Simulation summary

With r2SCAN+rVV10//rev-vdW-DF2, we obtain for the reaction SiCl4* → SiCl3* + Cl* on Si-terminated MnP-type RhSi(011) (axes b < a < c) precovered with 3.8 PF3 per nm² (1.58 nm² cell) (remark: the same calculation in rev-vdW-DF2 missed its lab check on clean surfaces' barriers) an activation barrier from the adsorbed reactant of 1.38 eV, an energy of the transition state relative to the gas-phase reactant of 0.88 eV and an energy of the transition state less that on the clean surface, both relative to the gas of 0.37 eV.
Calculations on HCO(ads) → CH(ads) + O(ads) on Al/Cu-terminated θ-CuAl2(101) with RPBE//rev-vdW-DF2 (remark: the surface itself rearranges) yield an activation barrier from the adsorbed reactant of 0.27 eV.